Calculated properties

- bixbyite In₂O₃ (space group Ia3̄), tin-oxygen pair (Sn_In–Oᵢ), charge 0, spin 1/2, on the In site with 6 O at a mean 2.19 Å, about C1 symmetry, nucleus: In with 6 O at 2.09 to 2.21 Å, 3.84 Å from the atom with the most spin: PBEsol on HSE06 geometries (remark: this charge is never the stable one; the isotropic part lacks core polarization) ¹¹⁵In isotropic hyperfine constant -36.2 MHz, ¹¹⁵In dipolar hyperfine coupling T (A∥ = A_iso + 2T) 4.07 MHz
- monoclinic InGaZnO₄ (indium gallium zinc oxide) (space group P2/m), magnesium-tungsten pair (MgZn–WIn), Ga and Zn ordered in rows, charge +1, spin 1, on the In site with 6 O at a mean 2.19 Å, about C1 symmetry, nucleus: In with 6 O at 2.14 to 2.23 Å, 3.34 Å from the atom with the most spin: hybrid DFT (HSE06) (remark: sensitive to the k-mesh; the isotropic part lacks core polarization) ¹¹⁵In isotropic hyperfine constant 232 MHz, ¹¹⁵In dipolar hyperfine coupling T (A∥ = A_iso + 2T) 2.65 MHz
- zinc-blende InP (space group F-43m), Mn on In's site, charge -1, spin 5/2, about Td symmetry, nucleus: In with 4 P at 2.55 to 2.56 Å, 7.22 Å from the atom with the most spin, mean of 12 alike: DD-PBE0 on HSE06 geometries (remark: the isotropic part lacks core polarization) ¹¹⁵In isotropic hyperfine constant 1.30 MHz, ¹¹⁵In dipolar hyperfine coupling T (A∥ = A_iso + 2T) 0.05 MHz